[r2SCAN+rVV10] β-Si3N4(0001) with 6.0 × 10¹⁴ cm⁻² OH and 6.0 × 10¹⁴ cm⁻² NH, reaction O-H* + MoO2Br2 → O-MoO2Br* + HBr, in-plane cell area 1.50 nm² (remark: this method missed its lab check on barriers; the slab has a lower form): activation energy from the adsorbed state = 1.02 eV, energy of the transition state with respect to the separated reactants = 0.20 eV
[rev-vdW-DF2//PBE0-D3(BJ)] gas-phase reaction Al(CH3CH(CH2)CH3)2(hfac) → Al(CH3CH(CH2)CH3)(hfac)(CH3) + CH3CHCH2, hfac: hexafluoroacetylacetonate (remark: the same calculation in ωB97M-V missed its lab check on main-group barriers): transition-state enthalpy relative to reactants at 298 K, one step = 199.5 kJ mol⁻¹
[B2GP-PLYP-D3(BJ)//ωB97X-D3(BJ)] gaseous IrO2F, name: fluorodioxoiridium: electronic energy of the triplet state with respect to the singlet state = 0.79 eV
[ωB97M-V/C-PCM//B3LYP-D4] the aqueous cleavage of the Si-C bond of Si(OH)3-CH2SiH3 (a cluster model of SiC or SiCO) by water (helped by ethylenediamine), 3 further explicit waters, etchant at 1 mol/L, an alternative to the lowest path found, associative path (remark: this method missed its lab check): maximum Gibbs energy rise from the reactants or any minimum to a later transition state at 25 °C = 140.4 kJ mol⁻¹
[r2SCAN+rVV10] hydrogenated amorphous carbon (a-C:H) with 36% H (modelled as C96H54), reaction C=C + HF → C(F)-CH of one molecule with one C=C bond, at one 1.37 Å bond picked for a low product, with the attacked C bonded to 1 H and 2 C, and the double bond's other C to 3 C at angles of 108° and 127° to the bond (remark: the glass is a bond-switching model): zero-point contribution to the precursor-state energy (referenced to the gas-phase molecule and pristine glass) = 0.05 eV, ZPE correction to the TS energy (relative to the gas-phase molecule and the empty glass) = -0.07 eV, reaction-energy zero-point correction ΔZPE (free gas and pristine glass as reference) = 0.17 eV
[LAK] orthorhombic Ca2Pd2Ge in Fdd2, #43, at the r2SCAN equilibrium geometry, lattice constants ordered c < a < b: average Fermi velocity = 3.60 ×10⁵ m/s
[DFT (r2SCAN)] Cl substituting for Mo at the metastable form of the coincidence interface of tetragonal MoSi2(110) with O-terminated α-quartz SiO2(0001), substitutional on Mo (0.5 Å from the interface plane, one solute per 1.59 nm²), 9:7 commensurate cells, misorientation 19°, SiO2 strains 4.4% and 4% (remark: not checked against measurements; an idealized interface, with no sites tried inside the SiO2; the partner has distorted; the clean interface may be only metastable; a lower, rearranged form isn't counted; the host has moments that may be an artifact; the solute relaxes over 1 Å off that site): segregation energy relative to a substitutional site in bulk MoSi2 (negative = favorable segregation) = -7.00 eV
[r2SCAN + transition-state theory] an O vacancy in amorphous InGaZnO4 (cooled at 3 K/ps), 168-atom sample no. 4 (remark: a learned potential made the glass; not checked against measurements): log₁₀(D / cm² s⁻¹) in charge state +2 at 100 °C = -29.8, log₁₀(D / cm² s⁻¹) in charge state +2 at 200 °C = -23.4, log₁₀(D / cm² s⁻¹) in charge state +2 at 300 °C = -19.3, log₁₀(D / cm² s⁻¹) in charge state +2 at 400 °C = -16.4
[HISS] zinc-blende SiGe in F-43m, Ni on Si's site, an ordered alloy, net spin 1 μB at charge -1 and 2 μB at charge -2 (remark: the spin is unsure; the carrier changes its orbital on the way; from an extrapolated curve; such barriers missed their lab check, and real ones can be far lower): classical barrier for hole capture at charge state -2 (configuration-coordinate diagram) = 0.70 eV
[r2SCAN + Boltzmann transport with a constant mean free path] L12 lanthanum tristannide, at the r2SCAN equilibrium geometry (remark: this method missed its lab check): ordinary Hall coefficient R_0 in the weak-field limit at 295 K (negative for electron-like carriers) = -0.949 ×10⁻¹⁰ m³/C
[r2SCAN+rVV10 with HSE06 band edges] wurtzite cadmium monosulfide in P6_3mc, #186, substitutional Sb on the Cd site (Sb_Cd): (+2/+1) charge transition level above the VBM = 0.40 eV, (+2/+1) charge transition level below the CBM = 1.83 eV
[DFT-PBEsol] AlN in the NaCl (B1) structure containing 12.5% calcium and 12.5% zirconium on the metal sites, stress-free, Al36Ca6Zr6N48 SQS supercell, one configuration (remark: not checked against measurements): a = 4.248 Å
[hybrid DFT (HSE06)] monoclinic gallium sesquioxide, interstitial Ga (Ga_i), net magnetization 1 μB (q = +2), 0 μB (q = +1) (remark: one charge is never the lowest (negative U)): ΔQ (+2/+1) = 2.75 amu^½ Å, maximum displacement of any atom between the q = +2 and q = +1 geometries = 0.23 Å
[PBE0-D3(BJ)//ωB97X-D3(BJ)] gaseous Ru(CO)2(PMe3), name: dicarbonyl(trimethylphosphine)ruthenium (remark: not checked against measurements): ionization energy without geometry relaxation = 6.39 eV, adiabatic IE = 6.22 eV, vertical electron affinity = 0.74 eV, adiabatic electron affinity = 1.07 eV, anion VDE = 1.32 eV
[DFT (r2SCAN)] P on the Cu site at the (101)[010] symmetric tilt grain boundary of θ-CuAl2, 4.34 solute atoms/nm² (remark: a lower structure of the clean boundary exists; the solute's site lies off the boundary plane; the solute changed the boundary's structure): shortest P–Al interatomic distance = 2.42 Å, shortest P–Cu interatomic distance = 2.46 Å, QTAIM (Bader) atomic charge of the P solute = -2.06 e, GB expansion along the plane normal, referenced to the clean GB = 0.48 Å
[r2SCAN+rVV10] anatase cell of 8 TiO2 units with Be occupying 1 of the Ti sites and 1 of the interstitial sites, lowest-energy configuration found, zero stress, space group P1 (remark: not checked against measurements): average bond length d_av of Ti = 1.943 Å, shortest bond distance involving titanium = 1.800 Å, effective coordination number of Ti = 5.8, maximum deviation of titanium from its ideal crystallographic position = 0.16 Å, average bond length d_av of Be = 1.552 Å, shortest bond distance involving beryllium = 1.521 Å